First-principles data

1. SnPdRuSc [F-43m]: r2SCAN meta-GGA enthalpy of formation -0.7 eV per atom
2. Ga2ScCl5 [C2/c]: r2SCAN+rVV10 enthalpy of formation -1.6 eV per atom
3. MgCa12Ba3 [P4/mmm]: r2SCAN meta-GGA enthalpy of formation 0.0 eV per atom
4. SnCs2As2O6 [P-3m1]: r2SCAN meta-GGA enthalpy of formation -1.7 eV per atom
5. La2CeYN4 [P2/m]: r2SCAN meta-GGA enthalpy of formation -1.7 eV per atom
6. PaFr2Br6 [Fm-3m]: r2SCAN+rVV10 enthalpy of formation -1.9 eV per atom
7. YTi2Si2 [I4/mmm]: r2SCAN meta-GGA enthalpy of formation -0.8 eV per atom
8. UY2EuN4 [P21/m]: r2SCAN meta-GGA enthalpy of formation -1.7 eV per atom
9. GaCo2Sc6 [Immm]: r2SCAN meta-GGA enthalpy of formation -0.3 eV per atom
10. Al2DySi2 [P-3m1]: r2SCAN meta-GGA enthalpy of formation -0.4 eV per atom
11. VMgEu2O6 [C2/m]: r2SCAN meta-GGA enthalpy of formation -3.1 eV per atom
12. half-Heusler IrHfAs: r2SCAN meta-GGA enthalpy of formation -1.0 eV per atom
13. Ti3FrF9 [C2/m]: r2SCAN+U enthalpy of formation -3.5 eV per atom
14. In2Y2Ba [P4/mbm]: r2SCAN meta-GGA enthalpy of formation -0.5 eV per atom
15. YbReSi2O7 [C2]: r2SCAN meta-GGA enthalpy of formation -2.7 eV per atom
16. Ta4Mo3 [I4/mmm]: r2SCAN meta-GGA enthalpy of formation -0.2 eV per atom
17. RbLiCoO3 [Cmcm]: r2SCAN+U enthalpy of formation -1.4 eV per atom
18. Nb2Ta6Ti [P-3m1]: r2SCAN meta-GGA enthalpy of formation 0.0 eV per atom
19. Ca5MgNi4 [C2/m]: r2SCAN meta-GGA enthalpy of formation 0.0 eV per atom
20. Au3PtCa [Cmcm]: r2SCAN meta-GGA enthalpy of formation -0.5 eV per atom
21. Na2OHI [P21/m]: r2SCAN meta-GGA enthalpy of formation -1.4 eV per atom
22. YTlNa2F8 [Pmmm]: r2SCAN meta-GGA enthalpy of formation -3.2 eV per atom
23. Sc4CP [C2/c]: r2SCAN meta-GGA enthalpy of formation -0.8 eV per atom
24. SnPd12La4 [Im-3m]: r2SCAN meta-GGA enthalpy of formation -0.8 eV per atom
25. AgPt4Eu [F-43m]: r2SCAN meta-GGA enthalpy of formation -0.6 eV per atom
26. Bi3CoZr5 [P63/mcm]: r2SCAN meta-GGA enthalpy of formation -0.5 eV per atom
27. Zn3Ni4Mn2 [P-3m1]: r2SCAN meta-GGA enthalpy of formation -0.2 eV per atom
28. TlIrMgH6 [P312]: r2SCAN meta-GGA enthalpy of formation -0.2 eV per atom
29. AuSbCl6 [P-1]: r2SCAN+rVV10 enthalpy of formation -0.7 eV per atom
30. Zn3Nb2Ta4C3 [C2/c]: r2SCAN meta-GGA enthalpy of formation -0.4 eV per atom
31. ZnZr4Sc5 [P4/mmm]: r2SCAN meta-GGA enthalpy of formation 0.0 eV per atom
32. Ru2ZrY [P4/mmm]: r2SCAN meta-GGA enthalpy of formation -0.5 eV per atom